RPBE predicts that W at the Σ9 symmetric tilt boundary with GB plane (221) and tilt axis [1-10] in bcc Mo (0.89 nm² per solute atom) (remark: only its sign in r2SCAN was checked against measurements) has a change in ideal work of separation per segregant atom, Rice-Wang thermodynamic model, segregant at its most favourable site on either fracture surface (negative if embrittling) of 0.01 eV.
PBEsol predicts that Cu substituting for Ni at the Σ5 (310)[001] symmetric tilt grain boundary in CsCl-type NiAl (one solute atom per 0.78 nm²) (remark: not checked against measurements) has a Rice-Wang change in cleavage work per impurity atom (negative when embrittling), impurity left in place on cleavage of -0.49 eV.